Calculated properties

Task: estimate the PET-OMAD-S (machine-learned potential) result for Ca3LaGe8 (P-4m2) (remark: without LO-TO splitting).
Answer: ω_max(Γ) 264 cm-1

Task: estimate the r²SCAN+D3(BJ) result for AlNbAs2Cl2 (P2/m) (remark: doubtful: the k-mesh, or the interpolation on it, may be too coarse).
Answer: mean density of states in a window of roughly ±0.2 eV centred on E_F 0.435 states/eV per atom